Calculated properties

Task: estimate the r²SCAN+rVV10 result for the reaction O-H* + TiCl4 → O-TiCl3* + HCl (first ligand exchange) on hydroxylated β-Ga2O3(010) with a terminal-OH coverage of 5.8 per nm² and a bridging-OH coverage of 5.8 per nm² (1.37 nm² slab cell) (remark: other bonds change too).
Answer: Ti–O distance for the bond formed in the reaction, in the product 2.04 Å

Task: estimate the a collision-limit estimate on ωB97M(2)//PBE0-D3(BJ) result for the gas-phase reaction Ru(dmap)3 → Ru(dmap)2 + dmap (dmap: 1-dimethylamino-2-propoxo) (remark: not checked against measurements; a ground state's spin is unsure).
Answer: upper-limit estimate of log10(k∞ / s⁻¹) at T = 200 °C -10.4, upper-limit estimate of log10(k∞ / s⁻¹) at T = 300 °C -4.7 and upper-limit estimate of log10(k∞ / s⁻¹) at T = 400 °C -0.7

Q: What does PBE0-D3(BJ)//ωB97X-D3(BJ) give for the gas-phase dissociative ionization e⁻ + AlCl2(NH3) → AlCl(NH3)⁺ + Cl + 2 e⁻ (remark: not checked against measurements)?
A: The thermodynamic threshold energy at 0 K is 10.93 eV.

Task: estimate the transition-state theory on PBEsol with r²SCAN+rVV10's prefactor result for Ag/H/Si(100)-(2×1) (single Ag adatom, one H per dimer atom) (remark: the same calculation in r2SCAN+rVV10 missed its lab check on barriers; it lies within the top layers, so is no ordinary adatom).
Answer: jump rate per path in the next-easiest direction after the easiest at 25 °C 0.23 s⁻¹, jump rate per path in the next-easiest direction after the easiest at 100 °C 86 s⁻¹, jump rate per path in the next-easiest direction after the easiest at 250 °C 74000 s⁻¹ and jump rate per path in the next-easiest direction after the easiest at 400 °C 3.1e+06 s⁻¹

Task: estimate the r²SCAN on r²SCAN+rVV10 geometries result for a polar o-phase (Pca21) ZrO2 (011) film with 8 layers of metal ions and vacuum on both sides (polar axis along c, 3 HCl adsorbed on each surface per 38 Å² cell) (remark: not checked against measurements; includes the effect of the field from its faces' net charge; it may have no barrier to the lower form; only metastable).
Answer: surface excess energy per unit area relative to the parent crystal and gaseous HCl at 0 K, averaged over both sides -0.010 J m⁻² and E − E_ref (ref.: bulk monoclinic P21/c with isolated HCl at 0 K) 46.9 meV per cation

Q: What does HSE06 on r²SCAN geometries give for Se-doped GaAs (F-43m, 6.25% of As sites substituted, 1.4×10²¹ cm⁻³) (without spin-orbit coupling, periodic arrangement of neutral dopant atoms, undoped bulk r2SCAN cell dimensions) (remark: this method missed its lab check)?
A: The Moss–Burstein shift from rigid-band filling of the pure host to the same electron concentration is 0.907 eV, the electron effective mass from the plasma frequency (undoped host, rigid bands, same n) is 0.235 m_0 and the rigid-band unscreened plasma energy of the pristine host at equal electron density is 2.84 eV.

Q: What does DD-r²SCAN give for Cu on Ge's site in diamond-cubic Ge (space group Fd-3m) (net spin 1 μB at charge 0 and 2 μB at charge -1) (remark: the spin is unsure; depends on the cell's size; such values missed their lab check)?
A: The emission FWHM at 0 K for electron capture in charge state 0 is 0.04 eV and the spectral width of the emission at T = 0 K (h⁺ capture, initial q = -1) is 0.03 eV.

Task: estimate the r²SCAN ΔSCF on r²SCAN+rVV10 geometries result for a C atom (bonded to 3 H and C) of intact adsorbed BuNH2 on amorphous HfO2 with 6.7 OH per nm² (coverage 0.84 per nm²) (remark: not checked against measurements; one small patch, and a learned potential made the glass).
Answer: core-level C 1s binding-energy shift (relative to C bonded to 3 H and C in gaseous BuNH2) -0.71 eV, initial-state part of the C 1s shift (relative to C bonded to 3 H and C in gaseous BuNH2) 0.30 eV and final-state (screening) part of the C 1s shift (relative to C bonded to 3 H and C in gaseous BuNH2) -1.01 eV